DFT results

BiSb3S6 (P21/m), gap: HSE06, wavelength: 589, thickness: 500 by r2SCAN with spin-orbit coupling, by independent particles and with the shift to HSE06's gap, at long wavelengths → static refractive index (independent-particle approximation with spin-orbit coupling) 3.48, independent-particle birefringence in the long-wavelength limit including SOC 0.471
MgZrN2 (I41/amd), gap: HSE06, wavelength: 589, thickness: 500 by r2SCAN with spin-orbit coupling, by independent particles and with the shift to HSE06's gap, at long wavelengths → static refractive index (independent-particle approximation with spin-orbit coupling) 2.72, independent-particle birefringence in the long-wavelength limit including SOC 0.045
Nb₆Mg₃O₁₁ (#164), gap: G0W0, wavelength: 589, thickness: 500 by r2SCAN with spin-orbit coupling, by independent particles and with the shift to G0W0's gap, at long wavelengths → static refractive index (independent-particle approximation with spin-orbit coupling) 2.81, independent-particle birefringence in the long-wavelength limit including SOC 0.189
BiCaO₂Cl (#11), gap: G0W0, wavelength: 589, thickness: 500 by r2SCAN with spin-orbit coupling, by independent particles and with the shift to G0W0's gap, at long wavelengths → static refractive index (independent-particle approximation with spin-orbit coupling) 1.92, independent-particle birefringence in the long-wavelength limit including SOC 0.109